Relaxed structures from a DFT study of the gas-phase protolysis WO2Cl2 + CH3CH2OH → WO2(CH3CH2O)Cl + HCl

They can include metastable forms and fragments. Learned potentials proposed many of the starting structures.

A free molecule (2 C, 1 Cl, 5 H, 3 O and 1 W atoms, singlet), relaxed in ωB97X-D3(BJ):
12
pbc="F F F"
W -0.4 1.655 0.934
C 0.819 -1.245 -0.478
H 1.166 -1.967 -1.232
H 1.512 -0.388 -0.489
H 0.864 -1.729 0.51
C -0.597 -0.802 -0.795
H -0.651 -0.294 -1.771
H -1.293 -1.654 -0.811
O -1.098 0.105 0.199
Cl 0.599 1.229 2.93
O 0.742 2.317 -0.135
O -1.662 2.773 1.136

The reactants' complex (2 C, 2 Cl, 6 H, 3 O and 1 W atoms, singlet), relaxed in ωB97X-D3(BJ):
14
pbc="F F F"
W 0.128 0.19 1.918
Cl -2.033 0.96 2.423
Cl 0.807 0.446 4.072
O 1.256 1.144 1.079
O 0.473 -1.442 1.63
C 0.641 -0.82 -1.561
H 0.105 -1.78 -1.535
H 1.445 -0.845 -0.813
H 1.097 -0.696 -2.555
C -0.304 0.333 -1.31
H 0.231 1.294 -1.273
H -1.093 0.38 -2.076
O -0.98 0.142 -0.033
H -1.773 0.693 0.034
